Simulation summary

Mo3 S4 Se4 W1 (No. 156) / r2SCAN+rVV10 / theoretical band gap 0.63 eV
Ga1 S1 (No. 186) / PBE+D3(BJ) / density 3.886 g/cm³ / mean distance to the nearest neighbour 2.355 Å / lattice constant a 3.608 Å / lattice constant c 30.86 Å / mean distance from the S site to its 3 nearest neighbours 2.355 Å [experimental value: Ga1 S1 (hexagonal, P63/mmc): density 3.8 g/cm³ (298 K)]
Ba1 Ni2 Pb1 Si1 (No. 107) / GGA-PBEsol / theoretical band gap 0.00 eV
C2 Hf1 Si1 (No. 186) / GGA-PBEsol (remark: doubtful: it includes the strain energy of another functional's geometry) / formation energy -0.04 eV/atom
La2 Mo1 N4 V1 (No. 187), (0001) in-plane biaxial strain of +3% / rSCAN / density of states within about 0.2 eV of the Fermi level 0.416 states/eV per atom / energy relative to the unstrained cell 14.39 meV/atom / mean in-plane stress, positive in tension 5.711 GPa
Al1 B5 N6 (No. 38) / rev-vdW-DF2 / lattice constant a 6.607 Å / lattice constant b 2.593 Å / lattice constant c 13.76 Å / density 2.325 g/cm³ / mean distance to the nearest neighbour 1.476 Å
Ba2 O6 Pb1 Ti1 (No. 225) / TASK / hole mass (harmonic mean over directions) 1.238 m_e
NbZr3Si4 (Pmmm), on the lattice of NbTi3Si4 / SCAN / density of states within about 0.2 eV of the Fermi level 0.438 states/eV per atom
O5 Ru1 W1 (No. 51) / PET-OMat-S (machine-learned potential) / shear modulus (Hill average) 109.3 GPa / Young's modulus (Hill average) 283.3 GPa / Poisson's ratio (Hill average) 0.296 / longitudinal speed of sound in a polycrystal 7.182 km/s / transverse speed of sound in a polycrystal 3.863 km/s / elastic Debye temperature 563.7 K
Mg2 S1 Te1 (No. 123) / GGA-PBEsol / shear modulus (Hill average) 41.15 GPa / Young's modulus (Hill average) 100.5 GPa / elastic constant C11 115.0 GPa / elastic constant C12 36.40 GPa / elastic constant C13 27.48 GPa
MgY2NiLi (Cmmm) / revPBE / density of states within about 0.2 eV of the Fermi level 0.706 states/eV per atom
L12 NiPd3 / GGA-PBEsol / elastic Debye temperature 344.7 K
Bi1 Li1 O2 (No. 141) / HSE06@PBE / theoretical band gap 1.08 eV
Pb1 Zn1 (No. 51) / GGA-PBE / density 8.947 g/cm³ / mean distance to the nearest neighbour 2.899 Å / lattice constant a 4.400 Å / lattice constant b 3.877 Å / lattice constant c 5.932 Å / mean distance from the Pb site to its 12 nearest neighbours 3.414 Å
Ge1 O4 Zr1 (No. 14) / MACE-MPA-0 (machine-learned potential) / bulk modulus 184 GPa [experimental value: Ge1 O4 Zr1 (I41/a): bulk modulus 238 GPa]
Cl6 Cs2 Na1 Y1 (No. 123), P4/mmm ordered phase, 67% dissimilar pairs / r²SCAN / energy relative to the Fm-3m order 39.94 meV/atom